Simulation summary

SiS2-type beryllium dichloride, chlorine-site bromine, 1 in 20
functional: r²SCAN+D4
remark: doubtful: it includes the strain energy of another functional's geometry
substitution energy E_sub: 0.53 eV

MoN (molybdenum mononitride) (P6_3/mmc, hexagonal), molybdenum-site vanadium (site 2 of 2), 1 in 16
functional: WC
remark: doubtful: it includes the strain energy of another functional's geometry
substitution energy E_sub: -1.42 eV

ordered NbAs0.25P0.75 (Pmm2, orthorhombic), arsenic-site tellurium, 1 in 4
functional: DFT (PBE)
substitution energy E_sub: 1.29 eV

HgS (P63mc), Bi substituting for S (site 1 of 2), under +0.75% of biaxial strain in the (0001) plane, 1 in 16
functional: DFT (PBEsol)
substitution energy E_sub: 1.61 eV

Hf2Ta2NbC5 (Cm, monoclinic), tantalum-site zirconium (site 2 of 2), 1 in 6
functional: PET-OMAD-S (machine-learned potential)
substitution energy E_sub: -0.64 eV

TaMoS2Se2 (P3m1, trigonal), sulfur-site phosphorus (next to 3 Ta), 1 in 8
functional: SevenNet-l3i5 (machine-learned potential)
remark: doubtful: it includes the strain energy of another functional's geometry
substitution energy E_sub: 1.28 eV

kalsilite (KAlSiO4) (P63), Fe substituting for Si, 1 in 6
functional: r2SCAN meta-GGA
substitution energy E_sub: 6.83 eV

Zr3CN2 (P-1, triclinic), carbon-site boron, 1 in 4
functional: SevenNet-0 (machine-learned potential)
substitution energy E_sub: 0.65 eV

rutile VO2 (P42/mnm), Ge substituting for V, 1 in 8
functional: DFT (PBEsol)
substitution energy E_sub: 2.39 eV

ordered W0.5Mo0.5Te2 (P-6m2, hexagonal), tellurium-site antimony (next to 3 Mo), 1 in 16
functional: rev-vdW-DF2
substitution energy E_sub: 1.06 eV

SnNbS4 (P3m1), In substituting for Nb, 1 in 4
functional: r2SCAN meta-GGA
remark: doubtful: it includes the strain energy of another functional's geometry
substitution energy E_sub: 1.79 eV

TaMo3S8 (Pmm2, orthorhombic), sulfur-site bromine (site 1 of 4), 1 in 16
functional: MACE-MPA-0 (machine-learned potential)
remark: doubtful: it includes the strain energy of another functional's geometry
substitution energy E_sub: 0.55 eV